According to DFT-PBEsol, SrMgPdGe2 (space group I-4m2) has an E_form of -0.63 eV per atom. At the SCAN level, HfRuSn (space group F-43m) shows an E_form of -0.44 eV per atom. At the mBEEF level, BaHgSbH (space group P4/nmm) shows an E_form of -0.58 eV per atom. According to DFT-PBEsol, TiV2Si2C5 (space group P3m1) has an E_form of -0.01 eV per atom. At the DFT-r2SCAN level, CoPb2 (space group I4/mcm) shows an E_form of 0.39 eV per atom. At the DFT-PBEsol level, Ba2AuAs (space group Fm-3m) shows an E_form of -0.95 eV per atom. According to DFT-HSE06, BaSrPdZn (space group R3m) has an E_form of -0.51 eV per atom. According to DFT-HSE06, Au2CuAg2Sn (space group R3m) (remark: doubtful: this method may have relaxed the cell to another structure than the given one) has an E_form of 0.07 eV per atom. At the DFT-PBEsol level, Sc2N (space group P-3m1) shows an E_form of -1.36 eV per atom. According to DFT-HSE06, TiV4W (space group F-43m) has an E_form of -0.05 eV per atom. At the DFT-r2SCAN level, La2RhC (space group Immm) shows an E_form of -0.40 eV per atom. According to r2SCAN+rVV10, VNbC2 (space group I41/amd) (remark: doubtful: it includes the strain energy of another functional's geometry) has an E_form of -0.59 eV per atom.